Simulation summary

PET-OMAD-S (machine-learned potential) gives YSc2In3N6 [P4mm, no. 99] (0% unlike-species pairs, P4mm ordering) an E_rel (reference: P4mm ordering, 40% unlike pairs) of -9.116 meV per atom.